DFT results

aluminum orthoniobate(110) slab (space group C2/c, monoclinic), slab thickness = 8.6 Å / HSE06 / surface energy γ: 1.46 J m⁻²
BaCaPb (space group P4/nmm), (101) surface, 17.8 Å film / SevenNet-0 (machine-learned potential) / surface energy γ: 0.51 J m⁻²
V4Fe4Ir5(100) slab (space group I4/m, tetragonal), slab thickness = 14.1 Å / SevenNet-l3i5 (machine-learned potential) / surface energy γ: 2.69 J m⁻²
HfPdAu2(001) slab (space group Pmmn, orthorhombic), slab thickness = 15.0 Å / MS0 (remark: doubtful: it includes the strain energy of another functional's geometry) / surface energy γ: 1.51 J m⁻²
t-hafnium dioxide(101) slab, slab thickness = 14.6 Å / r2SCAN / surface energy γ: 1.34 J m⁻²
LaScAl2(110) slab (space group P4/mmm, tetragonal), slab thickness = 7.5 Å / r2SCAN / surface energy γ: 1.11 J m⁻²
Sr2ZnAl3(010) slab (space group Cm, monoclinic), slab thickness = 9.4 Å / OFR2 (remark: doubtful: it includes the strain energy of another functional's geometry) / surface energy γ: 0.94 J m⁻²
Ba3MnN3(0001) slab (space group P63/m, hexagonal), slab thickness = 13.6 Å / r2SCAN / surface energy γ: 0.49 J m⁻²
CaMgAgGa(110) slab (space group F-43m, cubic), slab thickness = 12.2 Å / HSE06 (remark: doubtful: it includes the strain energy of another functional's geometry) / surface energy γ: 0.69 J m⁻²
PtAl4Ge(101) slab (space group P4/mmm, tetragonal), slab thickness = 13.8 Å / PBEsol / surface energy γ: 0.99 J m⁻²
AcAt3(0001) slab (space group P63/m, hexagonal), slab thickness = 7.4 Å / r2SCAN / surface energy γ: 0.28 J m⁻²
manganese tetraboride(010) slab (space group Pnnm, orthorhombic), slab thickness = 13.3 Å / r2SCAN (remark: doubtful) / surface energy γ: 3.99 J m⁻²
RbGdO2 (space group R-3m), (11-20) surface, 3.5 Å film / PBEsol / surface energy γ: 0.72 J m⁻²
Fe5CoNi4(110) slab (space group P4/mmm, tetragonal), slab thickness = 3.5 Å / HSE12s (remark: doubtful: it includes the strain energy of another functional's geometry) / surface energy γ: 1.37 J m⁻²
Ba4SiCl4(010) slab (space group C2/m, monoclinic), slab thickness = 9.3 Å / MS1 (remark: doubtful: it includes the strain energy of another functional's geometry) / surface energy γ: 0.39 J m⁻²
Li4OBr2(100) slab (space group I4/mmm, tetragonal), slab thickness = 5.8 Å / PET-OMat-S (machine-learned potential) / surface energy γ: 0.36 J m⁻²
Sc3NiZn2 (space group Cmmm), (010) surface, 20.6 Å film / optB88-vdW / surface energy γ: 1.66 J m⁻²
LaPtAl(001) slab (space group Pnma, orthorhombic), slab thickness = 7.8 Å / r2SCAN (remark: doubtful: it includes the strain energy of another functional's geometry) / surface energy γ: 1.26 J m⁻²
Zr3CoNi2Al3(10-10) slab (space group P-62m, hexagonal), slab thickness = 5.9 Å / MS-B86bl (remark: doubtful: it includes the strain energy of another functional's geometry) / surface energy γ: 2.17 J m⁻²
CaCo2Si2 (space group I4/mmm), (100) surface, 9.6 Å film / PET-OMat-S (machine-learned potential) / surface energy γ: 1.72 J m⁻²
Cu3Al(11-20) slab (space group P3m1, trigonal), slab thickness = 4.0 Å / HSE06 (remark: doubtful: it includes the strain energy of another functional's geometry) / surface energy γ: 1.41 J m⁻²
YVGe (space group P4/nmm), (001) surface, 7.6 Å film / MACE-MPA-0 (machine-learned potential) / surface energy γ: 1.01 J m⁻²
Cs3F2Cl(10-10) slab (space group P-3m1, trigonal), slab thickness = 11.4 Å / r2SCAN / surface energy γ: 0.35 J m⁻²
Ga3AlBAs5(010) slab (space group Cm, monoclinic), slab thickness = 7.7 Å / WC (remark: doubtful: it includes the strain energy of another functional's geometry) / surface energy γ: 0.66 J m⁻²